Computed values

Crystal  Symmetry  Case  Method  Remark  Result
bare Al(111)  -  one impact of a neutral 25 eV Ar atom, incident along the normal, aimed at a point 0.1 Å from the highest Al atom, on a line that passes 0.10 Å from Al at the top and 1.54 Å from Al 2.5 Å below the top, slab at 0 K, depths below the host's highest atom, negative above it  r2SCAN molecular dynamics  one trajectory, not a mean  depth of the projectile (at 1.2 fs) -3.87 Å; depth of the projectile (at 7.1 fs) -3.22 Å; depth of the projectile (at 13 fs) -2.57 Å; depth of the projectile (at 19.1 fs) -1.92 Å; depth of the projectile (at 26 fs) -1.31 Å; depth of the projectile (at 27.5 fs) -1.22 Å
Ti2AlC  P63/mmc  Li migration by the vacancy mechanism, on Al's site, paired with a vacancy of Al  PBEsol on r2SCAN geometries  not checked against measurements; a structure wasn't relaxed in its final electronic state  solute-vacancy binding energy (positive if they attract) 0.03 eV
six-coordinate site of α-AlF₃(011̄2)  -  reaction Al* + 3 F* + 2 SiH4(g) → Al vacancy + AlH2F(g) + 2 SiH3F(g) at a top Al atom (originally bonded to 6 F), surface area of 1.92 nm² per cell  rev-vdW-DF2//r2SCAN+rVV10  r2SCAN+rVV10 missed its lab check on which materials etch  overall reaction energy per atom removed 5.90 eV
amorphous indium gallium zinc oxide with an atomic ratio of In:Ga:Zn = 10:1:1  -  O atom (bonded to 3 In; 3.64 Å from the defect) at interstitial H (charge -1; as H on metal; nearest metals Zn at 1.9 Å, Ga at 2.0 Å, In at 2.1 Å, In at 3.1 Å and In at 3.1 Å)  HSE06 on r2SCAN geometries  such values missed their lab check; a learned potential made the glass; usually not the lowest form at this charge  quadrupole coupling C_Q of ¹⁷O 4.07 MHz
B1 N1  F4̄3m  bromine interstitial migration, path: the lowest for long-range travel, charge -1  HSE06  a rival form or path lies close; not checked against measurements  lowest principal value of the saddle's elastic dipole less the ground state's orientation average (positive if it expands the crystal) -16.7 eV; middle principal value of the saddle's elastic dipole less the ground state's orientation average (positive if it expands the crystal) -9.5 eV; highest principal value of the saddle's elastic dipole less the ground state's orientation average (positive if it expands the crystal) 8.4 eV
YCl₃···CH₃ pre-reaction complex for gas-phase abstraction leading to YCl₂ + CH₃Cl  -  in the doublet electronic state  PW6B95-D3(BJ)//ωB97X-D3(BJ)  not checked against measurements  enthalpy at 298 K relative to the separated reactants -49.9 kJ/mol
*AlCl₃ → *AlCl₂ + *Cl on Ni₂Al₃(101̄1) (Al-terminated)  -  -  harmonic transition-state theory on r2SCAN+rVV10//rev-vdW-DF2  the same calculation in rev-vdW-DF2 missed its lab check on barriers  log10 of the forward rate constant in s⁻¹ (200 °C) 7.4; log10 of the forward rate constant in s⁻¹ (300 °C) 8.4; log10 of the forward rate constant in s⁻¹ (400 °C) 9.1; log10 of the backward rate constant in s⁻¹ (300 °C, per site at unit coverages) 9.7; log10 of the reaction probability per collision from the gas (300 °C) 0.0
gaseous Mg2(hmds)2(C4H9)2 (C4H9 has SMILES [CH2-]CCC)  -  from the crystal, s.g. C2/c, 2 f.u./primitive cell  rev-vdW-DF2  -  dipole moment 0.42 D; mean Mg-C bond length 2.128 Å; mean Mg-N bond length 2.122 Å; mean bridged Mg-Mg distance 2.922 Å
a single Fe adatom on bare tetragonal W2N(001), of the β-Mo2N type  -  -  transition-state theory on r2SCAN+rVV10 with rev-vdW-DF2's prefactor  this method missed its lab check on barriers; the adatom is only metastable, as it can enter the surface; the adatom is metastable, as it's lower once it enters or rearranges the surface; the slab's magnetism may be an artefact; the surface is metastable, as it has a lower form  rate per path of hopping in the easiest direction (25 °C) 7.6e-06 s⁻¹; rate per path of hopping in the easiest direction (100 °C) 0.028 s⁻¹; rate per path of hopping in the easiest direction (250 °C) 320 s⁻¹; rate per path of hopping in the easiest direction (400 °C) 57000 s⁻¹
amorphous ternary oxide containing gallium and zinc in a mole ratio of 2 to 1  -  Ga atom (bonded to 4 O; 3.54 Å from the defect) at an O vacancy with one H 2.0 Å away (charge -1; as H on metal; the missing O was bonded to 2 Ga and 2 Zn; the metals nearest to the vacant site are Ga at 1.5 Å, Zn at 1.6 Å, Ga at 2.0 Å, Zn at 2.7 Å and Zn at 2.8 Å)  r²SCAN  such values missed their lab check; a learned potential made the glass; metals trap two of the electrons; the sign means little, as η is near 1  quadrupole coupling C_Q of ⁷¹Ga -12.0 MHz; field-gradient asymmetry η 0.95
bare NiSi(010), in the setting Pnma, whose b is the shortest axis  -  C atom (bonded to 3 H and C) of intact adsorbed BuSH, coverage 0.89 per nm²  r2SCAN ΔSCF on r2SCAN+rVV10 geometries  not checked against measurements; the thin slab distorts; the surface is metastable, as it has a lower form; at best metastable, as a reacted form is lower; the hole is probably overscreened in this small cell  core-level C 1s binding-energy shift (relative to C bonded to 3 H and C in gaseous BuSH, after adding the adsorbate-free surface's work function) -1.17 eV; final-state (screening) part of the C 1s shift (relative to C bonded to 3 H and C in gaseous BuSH, after adding the adsorbate-free surface's work function) -1.83 eV
reconstructed C54 TiSi₂(001) slab with 0.6 S per nm² adsorbed  -  surface area of 1.57 nm² per cell  r2SCAN+rVV10  a rebuilt layer, which a real surface needn't reach  mean Bader charge (added S bonded to 2 Si and 1 Ti) -1.25 e; mean S-Ti bond length (added S bonded to 2 Si and 1 Ti) 2.467 Å; mean S-Si bond length (added S bonded to 2 Si and 1 Ti) 2.293 Å
Ni(CH2CHCH2)Cp adsorbed on Al/Ni-terminated NiAl(110) precovered with 4.3 C2H5 per nm²  -  in-plane cell area 0.94 nm²  rev-vdW-DF2  -  longest Ni-C bond length within the adsorbate 2.16 Å; longest C-C bond length within the adsorbate 1.45 Å
amorphous ternary oxide containing indium and gallium in a mole ratio of 1 to 5  -  O atom (bonded to 3 Ga; 3.02 Å from the defect) at an O vacancy (charge 0; the missing O was bonded to 3 Ga; nearest metals Ga at 1.5 Å, Ga at 1.6 Å, Ga at 2.1 Å, Ga at 3.3 Å and Ga at 3.4 Å)  r²SCAN  such values missed their lab check; a learned potential made the glass  quadrupole coupling C_Q of ¹⁷O 6.65 MHz; field-gradient asymmetry η 0.28
clean Ru(0001)  -  band of the C-H stretch of CH3 bonded to N (the 2nd highest in wavenumber of 3 such; one mode per cell) at the reacting site after the step SiMe3* → SiMe2* + Me* (earlier: SiMe3(NMe2) dissociates at its bond to NMe2), in-plane cell area of 1.0 nm²  rev-vdW-DF2  the product may have lower forms  mean length of the stretching bonds 1.114 Å
amorphous ternary oxide containing indium and gallium in a mole ratio of 1 to 1  -  Ga atom (bonded to 6 O; 4.00 Å from the defect) at an O vacancy (charge +2; the missing O was bonded to 1 In and 2 Ga; nearest metals In at 2.2 Å, Ga at 2.4 Å, Ga at 2.8 Å, In at 2.9 Å and In at 3.4 Å)  r²SCAN  such values missed their lab check; a learned potential made the glass; includes a lasting rearrangement of the glass  quadrupole coupling C_Q of ⁷¹Ga 17.3 MHz; field-gradient asymmetry η 0.63
Ti(OiPr)4 adsorbed on bare GaN(10-10)  -  molecularly adsorbed at 0.55 per nm²  r2SCAN+rVV10  -  net Bader charge on the adsorbate -0.11 e; vacuum level shift on adsorption -0.85 eV
clean Si(001)-2×1  -  band of the wag of GeH2 bonded to Ge (mixed with the rock of GeH2 bonded to Ge; the lower in wavenumber of 2 such; one mode per cell) at the reacting site after the step Ge2H6(g) → Ge2H5* + H* (at the two atoms of one dimer (bare Si and bare Ge)), 2.4 nm² cell  r2SCAN+rVV10  not checked against measurements; the product may have lower forms  infrared intensity (per cell, field normal to the surface) 16 km/mol
Si2CN4  Aea2  Rh on Si's site  DD-RSH-CAM  less sure for a partly filled d or f shell  transition level above valence band (+1/0) 1.35 eV; transition level below conduction band (+1/0) 6.11 eV; transition level above valence band (0/-1) 2.68 eV; transition level below conduction band (0/-1) 4.78 eV; transition level above valence band (-1/-2) 4.15 eV; transition level below conduction band (-1/-2) 3.31 eV
AlN  P63mc  Ge on Al's site at the threading edge (a-type) dislocation, Burgers vector 1/3⟨11-20⟩, line along [0001], glide plane (1-100), core structure: 4 ring, one defect per 10.0 Å of line  r²SCAN  -  distance from Ge to its nearest atom (at the core, charge -1) 1.87 Å; Löwdin charge of Ge (at the core, charge -1) 0.75 e; distance of its best site from the core's centre (charge -1) 2.5 Å; excess Voronoi volume of its best site in the clean core (charge -1) 12.4 %
lattice diffusion of Y in Rh  -  -  PBEsol  the same calculation in r2SCAN missed its lab check  activation energy including any defect formation 3.47 eV
(110) face of germanium capped with chlorine atoms  -  reaction AsH3(g) + Cl* → AsH2* + HCl(g) (exchange with a surface group; the two bonds swap partners) at a surface Ge atom, A = 1.36 nm² per surface cell  transition-state theory on RPBE//r2SCAN+rVV10  not checked against measurements; includes the strain of a crowded layer  log10 of the rate of crossing the barrier in s⁻¹ (from the gas at 1 Torr, per free site, 300 °C) -23.4; log10 of the rate of crossing the barrier in s⁻¹ (from the gas at 1 Torr, per free site, 400 °C) -19.6; log10 of the rate of crossing the barrier in s⁻¹ (from the gas at 1 Torr, per free site, 500 °C) -16.8
elementary step MoCl₄* → MoCl₃* + Cl* on the Si-terminated (110) surface of Mo₃Si at a preadsorbed Si coverage of 8.9 nm⁻²  -  in-plane cell area 1.35 nm²  harmonic transition-state theory on r2SCAN+rVV10//rev-vdW-DF2  the same calculation in rev-vdW-DF2 missed its lab check on clean surfaces' barriers; no saddle was found on the path; may be too fast, as any rise to the separated fragments isn't counted  log10 of the forward rate constant in s⁻¹ (200 °C) 12.5; log10 of the forward rate constant in s⁻¹ (300 °C) 12.8; log10 of the forward rate constant in s⁻¹ (400 °C) 12.9; log10 of the reaction probability per collision from the gas (300 °C) 0.0
ordered Hf₀.₅Zr₀.₅O₂  Pc  substitutional lanthanum on the hafnium site complexed with substitutional tantalum on the hafnium site, polar orthorhombic phase, Hf and Zr in alternate (001) planes, charge +1, spin 1/2, about C1 symmetry, nucleus: Zr with 7 O at 2.03 to 2.29 Å, 4.03 Å from the atom with the most spin  r2SCAN on HSE06 geometries  a lower, rearranged state exists  quadrupole coupling eQVzz/h of ⁹¹Zr 23.5 MHz; net spin on the atom (in its Voronoi cell) 0.007 electrons
F loss from adsorbed IrF₆ to give IrF₅* and F* on Al/Ir-terminated IrAl(110) with 3.9 atoms/nm² of predeposited Al  -  in-plane cell area 1.02 nm²  harmonic transition-state theory on rev-vdW-DF2  this method missed its lab check on clean surfaces' barriers; only an estimate, as no saddle converged; may be too fast, as any rise to the separated fragments isn't counted  log10 of the reaction probability per collision from the gas (300 °C) 0.0
densified non-crystalline SiO₂  -  reaction Si-O + HCl → Si-Cl + H-O of one molecule with one Si-O bond, in the transition-state structure for one 1.65 Å bond of the attacked SiO4 unit, selected for a low-energy TS, the leaving O bridging 2 Si at an angle of 116°  r2SCAN+rVV10  the glass is a bond-switching model  Bader charge of the attacked Si 3.18 e; Bader charge of the leaving O -1.48 e; Bader charge of the molecule's Cl -0.74 e; Bader charge of the transferred H 0.67 e
(010) surface of β (C2/m) Ga2O3  -  in H2O at Δμ = -1.5 eV (reference: free H2O molecule at 0 K), lowest-γ termination found  r2SCAN+rVV10  not checked against measurements  water coverage 5.8 H2O per nm²
HfSiO4  I41/amd  Sn on Hf's site, charge +1, spin 1/2, about C1 symmetry, nucleus: Si with 4 O at 1.60 to 1.66 Å, 1.66 Å from the atom with the most spin  DD-PBE0 on HSE06 geometries  -  net spin on the atom (in its Voronoi cell) -0.006 electrons
bond cleavage in (CH₃)₃CNH₂* to yield CH₃C(CH₂)(CH₃)NH₂* and H* on Ir(111) with an acetylacetonate adlayer of 3.1 ligands nm⁻²  -  1.61 nm² cell, acac: acetylacetonate  rev-vdW-DF2  this method missed its lab check on clean surfaces' barriers; the layer has a lower arrangement that the search missed; the layer rearranges into a higher form than its reference, and a lower one may exist; the search may have missed a lower arrangement of the layer; the clean surface's cell may differ in width  energy of the transition state less that on the clean surface, both relative to the gas 1.16 eV
Si₀.₅Ge₀.₅(100)-(2×1) with one H per dimer atom plus 6.5 additional O per nm²  -  recoil ejection of SiO from the surface, 17.73 eV outward normal kick, whole SiO moiety with shared ligands, anchored by 1 Si-Ge, 2 Si-O and 1 O-Si bonds, Si 2.45 Å below the highest atom, 1.22 nm² cell, 0 K, 1 trajectory  r2SCAN molecular dynamics  -  kinetic energy of the SiO along the normal (at 6.22 fs) 14.95 eV; kinetic energy of the SiO along the normal (at 13.17 fs) 10.48 eV; kinetic energy of the SiO along the normal (at 21.6 fs) 6.66 eV; kinetic energy of the SiO along the normal (at 32.1 fs) 3.97 eV; kinetic energy of the SiO along the normal (at 44.1 fs) 2.57 eV; kinetic energy of the SiO along the normal (at 61.56 fs) 1.76 eV
bimolecular gas-phase exchange BBr(CH₂CH₃)₂ + Zn(C₂H₅)₂ → B(CH₂CH₃)₃ + Zn(C₂H₅)Br  -  -  PW6B95-D3(BJ)//ωB97X-D3(BJ)  not checked against measurements  activation enthalpy at 298 K (from separated reactants, singlet path) -5.2 kJ/mol
Si–N bond-breaking reaction of Si(NHSiH₃)(NH₂)₂-NH₂ (a cluster representing silicon nitride) with HF and H₃PO₄ in water  -  3 extra explicit H2O, [preassociated etchant] = 1 M, associative mechanism  PBE0-D3(BJ)/SMD//B3LYP-D4  this method missed its lab check; ωB97M-V's Si-N barriers are far below those from measured etch rates  Gibbs energy barrier at 25 °C (largest rise from the reactants or any minimum reached first) 82.5 kJ/mol; log10 of the Eyring rate per bond in s⁻¹ (25 °C, 1 mol/L of preassociated etchant) -1.7